Simulation summary

Al3PAs2 (Imm2, no. 44)
functional: PET-OMAD-S (machine-learned potential)
K0: 72 GPa

TiY3O6 (P-62m, no. 189)
functional: PBEsol
volume: 16.8 A^3/atom